{"formula": "In2GaF5", "sg": "I4mm", "case": "+2% uniaxial strain along [110]", "xc": "DFT (LDA)", "E(ε) − E(0) [meV/atom]": 0.229, "uniaxial normal stress (compression negative) [GPa]": 0.204}
{"formula": "GaAl3BAs5", "sg": "R3m", "case": "-2.25% biaxial strain in the (0001) plane, other dimensions held", "xc": "PET-OMat-S (machine-learned potential)", "E(ε) − E(0) [meV/atom]": 12.30, "half-trace of the in-plane stress tensor (compression negative) [GPa]": -4.232}
{"formula": "Al2Te5", "sg": "Cmc21, No. 36", "case": "biaxially strained by +2% in the (001) plane", "xc": "DFT (LDA)", "E(ε) − E(0) [meV/atom]": 4.281, "half-trace of the in-plane stress tensor (compression negative) [GPa]": 1.060}
{"formula": "Rb2CaThO4", "sg": "P2/m, No. 10", "case": "biaxially strained by +3.6% in the (010) plane", "xc": "optB86b-vdW", "E(ε) − E(0) [meV/atom]": 18.97, "half-trace of the in-plane stress tensor (compression negative) [GPa]": 4.503}
{"formula": "Ge3Si2C", "sg": "P3m1, No. 156", "case": "biaxially strained by -1% in the (10-10) plane", "xc": "SevenNet-0 (machine-learned potential)", "E(ε) − E(0) [meV/atom]": 1.524, "half-trace of the in-plane stress tensor (compression negative) [GPa]": -1.332}
{"formula": "ordered Sr0.5Ca0.5I2", "sg": "P2/m, No. 10", "case": "+2% biaxial strain in (100), no Poisson relaxation", "xc": "rVV10", "E(ε) − E(0) [meV/atom]": 3.909, "half-trace of the in-plane stress tensor (compression negative) [GPa]": 0.706}
{"formula": "wurtzite boron phosphide", "sg": "P63mc, No. 186", "case": "biaxially strained by +1.5% in the (10-10) plane", "xc": "PBEsol+D3(BJ)", "E(ε) − E(0) [meV/atom]": 7.124, "half-trace of the in-plane stress tensor (compression negative) [GPa]": 6.449}
{"formula": "Li2CaMgBr4Cl2", "sg": "P1, No. 1", "case": "+2% strain along the [010] axis, no transverse cell relaxation", "xc": "DFT-r2SCAN", "E(ε) − E(0) [meV/atom]": 1.442, "uniaxial normal stress (compression negative) [GPa]": 0.920}
{"formula": "Cs2NaRhF6", "sg": "Fm-3m, No. 225", "case": "biaxially strained by +1.5% in the (001) plane", "xc": "DFT-PBEsol", "E(ε) − E(0) [meV/atom]": 1.479, "half-trace of the in-plane stress tensor (compression negative) [GPa]": 0.920}
{"formula": "HgTe", "sg": "F-43m", "case": "+2.4% biaxial strain in the (001) plane, other dimensions held", "xc": "DFT-r2SCAN", "E(ε) − E(0) [meV/atom]": 10.10, "half-trace of the in-plane stress tensor (compression negative) [GPa]": 1.808}
{"formula": "ordered ZnS0.5Se0.5", "sg": "I-42d, No. 122", "case": "+1% biaxial strain in (110), no Poisson relaxation", "xc": "Stillinger-Weber (force field)", "E(ε) − E(0) [meV/atom]": 2.567, "half-trace of the in-plane stress tensor (compression negative) [GPa]": 1.881}
{"formula": "wurtzite zinc oxide", "sg": "P63mc, No. 186", "case": "+1.6% biaxial strain in (10-10), no Poisson relaxation", "xc": "PET-MAD-S 1.6 (machine-learned potential)", "E(ε) − E(0) [meV/atom]": 5.948, "half-trace of the in-plane stress tensor (compression negative) [GPa]": 4.901}
{"formula": "zircon-type ZrSiO4", "case": "biaxially strained by +1.5% in the (110) plane", "xc": "r²SCAN+D3(BJ)", "E(ε) − E(0) [meV/atom]": 4.978, "half-trace of the in-plane stress tensor (compression negative) [GPa]": 4.845}
{"formula": "CuPN2", "sg": "I-42d, No. 122", "case": "uniaxially strained by +0.75% along [110]", "xc": "PET-OMat-S (machine-learned potential)", "E(ε) − E(0) [meV/atom]": 0.351, "uniaxial normal stress (compression negative) [GPa]": 1.650}
{"formula": "Sc2SiGeSe6", "sg": "R3, No. 146", "case": "-4.5% biaxial strain in (0001), no Poisson relaxation", "xc": "r²SCAN+D3(BJ)", "E(ε) − E(0) [meV/atom]": 43.58, "half-trace of the in-plane stress tensor (compression negative) [GPa]": -6.945}
{"formula": "ordered Ba0.5Sr0.5F", "sg": "R-3m, No. 166", "case": "biaxially strained by +1.5% in the (0001) plane", "xc": "DFT-HSE06", "E(ε) − E(0) [meV/atom]": 2.590, "half-trace of the in-plane stress tensor (compression negative) [GPa]": 0.959}
{"formula": "AgCNS", "sg": "Pnnm, No. 58", "case": "+1.5% biaxial strain in (001), no Poisson relaxation", "xc": "DFT (LDA)", "E(ε) − E(0) [meV/atom]": 1.627, "half-trace of the in-plane stress tensor (compression negative) [GPa]": 0.909}
{"formula": "MgZn2S2Te", "sg": "Imm2, No. 44", "case": "uniaxially strained by -1.6% along [100]", "xc": "PET-OMAD-S (machine-learned potential)", "E(ε) − E(0) [meV/atom]": 1.383, "uniaxial normal stress (compression negative) [GPa]": -1.209}
{"formula": "MgHgZn2Te4", "sg": "P3m1, No. 156", "case": "biaxially strained by -1% in the (0001) plane", "xc": "DFT-PBEsol", "E(ε) − E(0) [meV/atom]": 1.569, "half-trace of the in-plane stress tensor (compression negative) [GPa]": -0.824}
{"formula": "Ti4RuPd", "sg": "P4/mmm, No. 123", "case": "biaxially strained by -2% in the (001) plane", "xc": "DFT-r2SCAN", "E(ε) − E(0) [meV/atom]": 11.00, "half-trace of the in-plane stress tensor (compression negative) [GPa]": -5.231}
{"formula": "ordered Zr0.75Ti0.25O2", "sg": "P-43m, No. 215", "case": "biaxially strained by +0.8% in the (001) plane", "xc": "DFT-PBEsol", "E(ε) − E(0) [meV/atom]": 1.812, "half-trace of the in-plane stress tensor (compression negative) [GPa]": 3.330}
{"formula": "Ag2CdSiSe3Te", "sg": "Cm, No. 8", "case": "biaxially strained by -1.5% in the (100) plane", "xc": "DFT-PBEsol", "E(ε) − E(0) [meV/atom]": 2.440, "half-trace of the in-plane stress tensor (compression negative) [GPa]": -0.978}
{"formula": "Rh2O3(II)-type gallium oxide", "case": "uniaxially strained by -2% along [001]", "xc": "MACE-MPA-0 (machine-learned potential)", "E(ε) − E(0) [meV/atom]": 3.232, "uniaxial normal stress (compression negative) [GPa]": -5.417}
{"formula": "In3GaSbAs3", "sg": "Amm2, No. 38", "case": "biaxially strained by +3.6% in the (100) plane", "xc": "SG4", "E(ε) − E(0) [meV/atom]": 22.78, "half-trace of the in-plane stress tensor (compression negative) [GPa]": 3.463}
{"formula": "ordered Ge0.125Si0.875", "sg": "P-4m2, No. 115", "case": "uniaxially strained by -4.5% along [001]", "xc": "r²SCAN+rVV10", "E(ε) − E(0) [meV/atom]": 16.22, "uniaxial normal stress (compression negative) [GPa]": -5.480}
{"formula": "MgHg4Se4Te", "sg": "I-4m2, No. 119", "case": "biaxially strained by +2.4% in the (001) plane", "xc": "DFT-r2SCAN", "E(ε) − E(0) [meV/atom]": 3.924, "half-trace of the in-plane stress tensor (compression negative) [GPa]": 0.860}
{"formula": "Pb5SnS5Se", "sg": "P3m1, No. 156", "case": "biaxially strained by +2.4% in the (0001) plane", "xc": "DFT (LDA)", "E(ε) − E(0) [meV/atom]": 7.652, "half-trace of the in-plane stress tensor (compression negative) [GPa]": 1.957}
{"formula": "niobium nitride", "sg": "I41md, No. 109", "case": "biaxially strained by -1.2% in the (001) plane", "xc": "DFT-PBEsol", "E(ε) − E(0) [meV/atom]": 8.243, "half-trace of the in-plane stress tensor (compression negative) [GPa]": -10.29}
{"formula": "2H-copper aluminum oxide", "sg": "P63/mmc, No. 194", "case": "+1.6% biaxial strain in (10-10), no Poisson relaxation", "xc": "DFT-r2SCAN", "E(ε) − E(0) [meV/atom]": 8.278, "half-trace of the in-plane stress tensor (compression negative) [GPa]": 8.043}
{"formula": "NaRuF6", "sg": "R-3, No. 148", "case": "biaxially strained by -1% in the (0001) plane", "xc": "PET-OMat-S (machine-learned potential)", "remark": "doubtful: it relaxed to a cell whose proportions differ from the given one's by over 8%", "E(ε) − E(0) [meV/atom]": 0.021, "half-trace of the in-plane stress tensor (compression negative) [GPa]": -0.035}
{"formula": "Ga3Al2P2Sb3", "sg": "R3m, No. 160", "case": "biaxially strained by +1% in the (0001) plane", "xc": "DFT-r2SCAN", "E(ε) − E(0) [meV/atom]": 2.332, "half-trace of the in-plane stress tensor (compression negative) [GPa]": 1.449}
{"formula": "ZnTe", "sg": "F-43m", "case": "+2.25% shear strain between [001] and [110]", "xc": "DFT (LDA)", "E(ε) − E(0) [meV/atom]": 1.509, "tangential stress [GPa]": 0.789}